First-principles data

* wurtzite gallium mononitride in P63mc, no. 186, cobalt at the gallium position, charge 0, spin 2, about Cs symmetry, nucleus: Ga with 4 N at 1.94 to 1.96 Å, 3.18 Å from the atom with the most spin, mean of 2 alike: r2SCAN on HSE06 geometries (remark: the isotropic part lacks core polarization; in a test radical the isotropic part was over 25% off the all-electron value) isotropic hf interaction constant a of ⁶⁹Ga -1.80 MHz, axial hyperfine coupling constant b of ⁶⁹Ga (with A∥ = a + 2b) 1.02 MHz